DFT results

Calculations on KV4(P4O13)(PO4)(P2O7) (No. 2) with r2SCAN+U yield a minimum P–O interatomic distance of 1.47 Å, a minimum V–O interatomic distance of 1.90 Å and a minimum K–O interatomic distance of 2.83 Å.
With hybrid DFT (HSE06), we obtain for C15H11NS (No. 36) a calculated smallest direct band-gap energy Eg,dir of 3.28 eV and a calculated band gap in the presence of spin-orbit coupling of 3.28 eV.
With DFT (r2SCAN), we obtain for Ni12GaSi3 (No. 123) a main component Vzz of the EFG tensor at Ga of 0.65 ×10²¹ V/m², an electric field gradient asymmetry η at the gallium nucleus of 0.00, a Ga quadrupolar coupling magnitude of 2.69 MHz and a highest Ga NQR frequency of 1.34 MHz.
Calculations on BaCuSn3 (No. 107) with DFT (r2SCAN) yield an ωp of 4.69 eV, a square root of the mean-square Fermi velocity of 9.49 ×10⁵ m/s, a product of resistivity and mean free path of 23.1 ×10⁻¹⁶ Ω m², a lowest plasma frequency ωp of 2.14 eV, a maximum plasma energy ħω_p of 5.54 eV and a figure of merit ρλ along the optimal transport axis of 17.0 ×10⁻¹⁶ Ω m².
With r2SCAN+U, we obtain for Li2AgUCl8 (No. 2) a net spin moment of 0.08 μB/atom.
With DFT (r2SCAN), we obtain for CuAg5 (No. 12) an unscreened Drude plasma energy of 8.90 eV, a lowest principal unscreened plasma frequency of 8.77 eV, a LSPR quality factor −ε′/ε″ (λ = 633 nm) of 11, a solar absorptance at zero transmittance of 11 %, a visible light transmittance of a 10 nm film of 59 % and an energy width ΔE of the hyperbolic window of 0.00 eV.
Calculations on Fe4CoB2P (No. 140) with DFT (r2SCAN) yield an ε2 at 0.5 eV excluding the intraband (Drude) term of 60, an ε2 at 0.75 eV excluding the intraband (Drude) term of 57, an ε2 at 1 eV excluding the intraband (Drude) term of 37, an ε2 at 1.25 eV excluding the intraband (Drude) term of 26, an ε2 at 1.5 eV excluding the intraband (Drude) term of 21 and an ε2 at 2 eV excluding the intraband (Drude) term of 18.
Calculations on NiCo3(PO4)4 (Pm) with r2SCAN+U yield a main component Vzz of the EFG tensor at Ni of -2.35 ×10²¹ V/m², an electric field gradient asymmetry η at the nickel nucleus of 0.13, a Ni quadrupolar coupling magnitude of 9.20 MHz and a highest Ni NQR frequency of 4.61 MHz.